{"formula": "BiHfSbO6", "sg": "P312", "xc": "r²SCAN", "formation enthalpy [eV/atom]": -2.20}
{"formula": "CaIrH3", "sg": "Pm-3m", "case": "element: Ir", "xc": "r²SCAN, harmonic", "RMS displacement of Ir along one axis at 298 K (r2SCAN) [Å]": 0.071}
{"formula": "Hf(BO3)F", "sg": "Pmma", "xc": "HSE", "optical permittivity ε_opt": 2.75, "lowest zone-center optical phonon frequency [cm-1]": -31, "highest optical phonon frequency for q → 0 including the nonanalytic term [cm-1]": 1647}
{"formula": "Y3InSb4O16", "sg": "P2", "case": "temperature: 300, carriers: electrons, doping: 19", "xc": "r²SCAN's bands with HSE06's correction to the gap (with spin-orbit coupling)", "calculated Eg^SOC [eV]": 4.05}
{"formula": "CsZn(CO3)F", "sg": "P3", "xc": "r²SCAN", "calculated band gap Eg [eV]": 4.68}
{"formula": "L12 Fe3Ga", "xc": "r²SCAN", "formation enthalpy [eV/atom]": -0.13}
{"formula": "CaAs3", "sg": "P-1", "xc": "r²SCAN", "magnetic moment per atom [μ_B/atom]": 0.00}
{"formula": "alpha-BaZr(PO4)2", "xc": "r²SCAN", "remark": "without LO-TO splitting", "highest-frequency Γ mode without LO–TO splitting [cm-1]": 1191}
{"formula": "SrCd3Ge", "sg": "I4mm", "xc": "r²SCAN", "magnetic moment per atom [μ_B/atom]": 0.00}
{"formula": "LaAuAl4Si2", "sg": "R-3m", "xc": "r²SCAN", "cell volume per atom [Å³ per atom]": 20.4}
{"formula": "Cu3Au-type LiAu3", "xc": "GGA-PBEsol", "square-wire resistivity ρ (w = 8 nm, T = 300 K) [μΩ cm]": 25.0}
{"formula": "BaLuPd2P2", "sg": "P63/mmc", "xc": "r²SCAN", "crystal density [g/cm³]": 7.70, "energy above the convex hull of competing phases [meV/atom]": 27, "cohesive energy (E_coh) [eV/atom]": 4.75, "total DOS at the Fermi energy [per eV per atom]": 0.28}
{"formula": "Sn3Ir2Te3", "sg": "R-3", "case": "no spin", "xc": "r²SCAN+rVV10", "crystal density [g/cm³]": 9.03, "cohesive energy (E_coh) [eV/atom]": 4.55}
{"formula": "LiBi", "sg": "P4/mmm", "xc": "r²SCAN", "formation enthalpy [eV/atom]": -0.41}
{"formula": "ThGe2", "sg": "Cmmm", "xc": "r²SCAN", "calculated band gap Eg [eV]": 0.00}
{"formula": "LaI2", "sg": "I4/mmm", "xc": "r²SCAN+rVV10", "formation enthalpy [eV/atom]": -1.65}
{"formula": "MoN2H", "sg": "P3m1", "xc": "r²SCAN", "cell volume per atom [Å³ per atom]": 9.9}
{"formula": "ordered ZrSb0.5P0.5", "sg": "P63/mmc", "xc": "GGA-PBEsol", "ρph(300 K) along the most conductive axis [μΩ cm]": 26.43, "ratio of the resistivity along the least conductive direction to that along the most conductive": 1.00, "electron-phonon resistivity at 77 K in the Ziman approximation [μΩ cm]": 3.37, "relative temperature coefficient of the electron-phonon resistivity, d(ln ρ)/dT, at 300 K [% per K]": 0.38, "Drude relaxation time at 300 K [fs]": 30.4, "unscreened plasma energy ħω_p calculated with the PBEsol functional [eV]": 2.47}
{"formula": "InMoS2", "sg": "P-6m2", "xc": "r²SCAN+rVV10", "formation enthalpy [eV/atom]": -0.68}
{"formula": "Ge3F8", "sg": "C2/m", "xc": "r²SCAN", "crystal density [g/cm³]": 3.90, "energy above the convex hull of competing phases [meV/atom]": 12, "cohesive energy (E_coh) [eV/atom]": 4.07}
{"formula": "Sr3Ni6Zn2Ge", "sg": "P-3m1", "xc": "r²SCAN", "⟨σ_abs⟩/V over the 700–1350 nm band for a small sphere in H₂O [μm² per μm³]": 7.3, "⟨σ_abs⟩/V over the 400–700 nm band for a small sphere in H₂O [μm² per μm³]": 21.9}
{"formula": "CuSe2Br", "sg": "P21/c", "xc": "HSE", "calculated min. direct gap [eV]": 1.68}
{"formula": "HfSi17N24", "sg": "Pm", "xc": "r²SCAN", "formation enthalpy [eV/atom]": -1.27}
{"formula": "RbLi2Sb", "sg": "Pmmn", "xc": "r²SCAN", "magnetic moment per atom [μ_B/atom]": 0.00}